Co_Sn in rutile tin dioxide in P4_2/mnm, no. 136 (charge 0, spin 1/2, about D2h symmetry, nucleus: Sn with 6 O at 2.06 to 2.09 Å, 3.68 Å from the atom with the most spin, mean of 4 alike) was studied in PBEsol on HSE06 geometries, where its net spin on the atom (in its Voronoi cell) equals 0.000 electrons.